Simulation summary

| Compound | System | Functional | Remark | Result |
|---|---|---|---|---|
| second intermediate in the aqueous cleavage of the Si-H bond of SiF3-H by F⁻ | 3 further explicit waters, etchant at 1 mol/L, associative path; at this point: adduct | ωB97M-V/SMD//B3LYP-D4 | - | Si-H Wiberg bond order (bond to the leaving group) 0.78; intrinsic atomic orbital charge on the central Si 1.76 e; intrinsic atomic orbital charge on the leaving H -0.32 e; Si-O Wiberg bond order (new bond) 0.34 |
| second transition state in the aqueous cleavage of the Si-H bond of Si-H at a corner of a ten-atom cage cut from silicon and capped with H, as on a (111) face (a cluster model of silicon) by OH⁻ | 3 further explicit waters, etchant at 1 mol/L, associative path; at this point: Si-H breaks and 2 H transfers | ωB97M-V/SMD//B3LYP-D4 | - | Si-H Wiberg bond order (bond to the leaving group) 0.21; intrinsic atomic orbital charge on the central Si 0.54 e; intrinsic atomic orbital charge on the leaving H -0.34 e |
| first intermediate in the aqueous cleavage of the Si-H bond of Si(OH)3-H by OH⁻ | 3 further explicit waters, etchant at 1 mol/L, associative path; at this point: adduct | ωB97M-V/SMD//B3LYP-D4 | - | Si-H Wiberg bond order (bond to the leaving group) 0.74; intrinsic atomic orbital charge on the central Si 1.63 e; intrinsic atomic orbital charge on the leaving H -0.34 e |
| transition state in the aqueous oxidation of the Si-H bond of SiH2(SiH3)-H (a cluster model of silicon) by H2O2 | 3 further explicit waters, etchant at 1 mol/L, one-step oxidation; at this point: Si-O forms, H-O forms, Si-H breaks and O-O breaks | ωB97M-V/SMD//B3LYP-D4 | - | Si-H Wiberg bond order (bond to the leaving group) 0.69; intrinsic atomic orbital charge on the central Si 0.59 e; intrinsic atomic orbital charge on the leaving H -0.12 e; Si-O Wiberg bond order (forming bond) 0.40 |
| Si(GeH3)(SiH3)(OH)–H molecule in an aqueous medium | reactant state, dash marks the bond to be attacked | ωB97M-V/SMD//B3LYP-D4 | - | Si-H Wiberg bond order (bond to the leaving group) 0.93; intrinsic atomic orbital charge on the central Si 0.74 e; intrinsic atomic orbital charge on the leaving H -0.14 e; HOMO energy -9.177 eV; LUMO energy (may be a diffuse state) 0.840 eV |
| the second transition state in the aqueous cleavage of the Si-H bond of SiH-H on an edge of a ten-atom cage cut from silicon and capped with H, as on a (100) face (a cluster model of silicon) by OH⁻ | 3 further explicit waters, etchant at 1 mol/L, associative path; at this point: Si-H breaks | ωB97M-V/SMD//B3LYP-D4 | - | Si-H Wiberg bond order (bond to the leaving group) 0.11; intrinsic atomic orbital charge on the central Si 0.70 e; intrinsic atomic orbital charge on the leaving H -0.48 e |
| second transition state in the aqueous oxidation of the Si-H bond of Si(OH)2F-H by HO2⁻ | 3 further explicit waters, etchant at 1 mol/L, multistep oxidation; at this point: H-O forms, Si-H breaks and O-O breaks | ωB97M-V/SMD//B3LYP-D4 | probably too high, as this functional overestimates saddles with a long O-O bond | Si-H Wiberg bond order (bond to the leaving group) 0.51; intrinsic atomic orbital charge on the central Si 1.77 e; intrinsic atomic orbital charge on the leaving H -0.14 e |
| second transition state in the aqueous oxidation of the Si-H bond of Si(SiH3)(OH)2-H (a cluster model of silicon) by peracetic acid | 3 further explicit waters, etchant at 1 mol/L, multistep oxidation; at this point: H transfer | ωB97M-V/SMD//B3LYP-D4 | - | Si-H Wiberg bond order (bond to the leaving group) 0.85; intrinsic atomic orbital charge on the central Si 1.22 e; intrinsic atomic orbital charge on the leaving H -0.22 e |
| second intermediate in the aqueous cleavage of the Si-H bond of SiF3-H by HF2⁻ | 3 further explicit waters, etchant at 1 mol/L, associative path; at this point: adduct | ωB97M-V/SMD//B3LYP-D4 | - | Si-H Wiberg bond order (bond to the leaving group) 0.77; intrinsic atomic orbital charge on the central Si 1.76 e; intrinsic atomic orbital charge on the leaving H -0.33 e |
| first transition state in the aqueous cleavage of the Si-H bond of Si(OSiH3)3-H (a cluster model of silicon's native oxide) by water (helped by ethylenediamine) | 3 further explicit waters, etchant at 1 mol/L, associative path; at this point: Si-O forms and H transfer | ωB97M-V/SMD//B3LYP-D4 | - | Si-H Wiberg bond order (bond to the leaving group) 0.82; intrinsic atomic orbital charge on the central Si 1.61 e; intrinsic atomic orbital charge on the leaving H -0.23 e; Si-O Wiberg bond order (forming bond) 0.38 |
| intermediate in the aqueous cleavage of the Si-H bond of SiH(SiH3)2-H (a cluster model of silicon) by HF2⁻ | 3 further explicit waters, etchant at 1 mol/L, associative path; at this point: adduct | ωB97M-V/SMD//B3LYP-D4 | - | Si-H Wiberg bond order (bond to the leaving group) 0.91; intrinsic atomic orbital charge on the central Si 0.48 e; intrinsic atomic orbital charge on the leaving H -0.17 e; Si-F Wiberg bond order (new bond) 0.26 |
| first transition state in the aqueous oxidation of the Si-H bond of Si(GeH3)2(OH)-H (a cluster model of SiGe) by H2O2 | 3 further explicit waters, etchant at 1 mol/L, multistep oxidation; at this point: Si-O forms and H transfer | ωB97M-V/SMD//B3LYP-D4 | - | Si-H Wiberg bond order (bond to the leaving group) 0.79; intrinsic atomic orbital charge on the central Si 0.81 e; intrinsic atomic orbital charge on the leaving H -0.25 e; Si-O Wiberg bond order (forming bond) 0.32 |
| second transition state in the aqueous cleavage of the Si-H bond of Si(GeH3)3-H (a cluster model of SiGe) by water | 3 further explicit waters, in pure water, associative path; at this point: Si-H breaks and 2 H transfers | ωB97M-V/SMD//B3LYP-D4 | - | Si-H Wiberg bond order (bond to the leaving group) 0.40; intrinsic atomic orbital charge on the central Si 0.60 e; intrinsic atomic orbital charge on the leaving H -0.30 e |
| Si(SiH3)2(OH)–H molecule in an aqueous medium | reactant state, dash marks the bond to be attacked | ωB97M-V/SMD//B3LYP-D4 | - | Si-H Wiberg bond order (bond to the leaving group) 0.93; intrinsic atomic orbital charge on the central Si 0.70 e; intrinsic atomic orbital charge on the leaving H -0.14 e; HOMO energy -9.280 eV; LUMO energy (may be a diffuse state) 0.769 eV |
| third transition state in the aqueous cleavage of the Si-H bond of Si(OSiH3)3-H (a cluster model of silicon's native oxide) by NH2O⁻ | 3 further explicit waters, etchant at 1 mol/L, associative path; at this point: Si-H breaks and H transfer | ωB97M-V/SMD//B3LYP-D4 | - | Si-H Wiberg bond order (bond to the leaving group) 0.34; intrinsic atomic orbital charge on the central Si 1.68 e; intrinsic atomic orbital charge on the leaving H -0.27 e |
| third transition state in the aqueous cleavage of the Si-H bond of Si-H on the dimer of a nine-atom cage cut from Si(100) and capped with H (a cluster model of silicon) by F⁻ | 3 further explicit waters, etchant at 1 mol/L, associative path; at this point: Si-H breaks and H transfer | ωB97M-V/SMD//B3LYP-D4 | - | Si-H Wiberg bond order (bond to the leaving group) 0.18; intrinsic atomic orbital charge on the central Si 0.58 e; intrinsic atomic orbital charge on the leaving H -0.31 e |